First-principles data

| Crystal | System | Method | Remark | Result |
|---|---|---|---|---|
| Ag (fcc) Σ=3 asymmetric tilt boundary, GB planes (77-5)/(-1 -1 11), rotation axis [1-10] | - | DFT (PBEsol) | not checked against measurements; may depend on the cell's size | work of separation, W$_{sep}$ 1.80 J m-2 |
| breakdown of CHNH already adsorbed on ruthenium (10-15) into CH* and NH* | - | rev-vdW-DF2 | not checked against measurements | energy of reaction with all species adsorbed separately -0.57 eV |
| gas-phase ligand exchange Cu(P(CH3)3)Cp + AlH3 → CuH(P(CH3)3) + AlH2Cp | - | collision-limit rate theory on PBE0-D3(BJ)//ωB97X-D3(BJ) | not checked against measurements; no saddle was found, and the real rate may be far lower; one step's saddle wasn't found in DFT | log10 k$_∞$ at 100 °C (upper limit, k$_∞$ in cm³ molecule⁻¹ s⁻¹) -12.5; log10 k$_∞$ at 200 °C (upper limit, k$_∞$ in cm³ molecule⁻¹ s⁻¹) -11.6; log10 k$_∞$ at 300 °C (upper limit, k$_∞$ in cm³ molecule⁻¹ s⁻¹) -11.0; log10 k$_∞$ at 400 °C (upper limit, k$_∞$ in cm³ molecule⁻¹ s⁻¹) -10.6 |
| H$_2$S adsorbate on a bare β-Si$_3$N$_4$(0001) slab | adsorbed without dissociation, 0.67/nm² | RPBE-D3//r2SCAN+rVV10 | not checked against measurements; the surface is metastable, as it has a lower form; at best metastable, as a reacted form is lower in r2SCAN+rVV10 | adsorption energy, negative when adsorption is favourable -1.34 eV |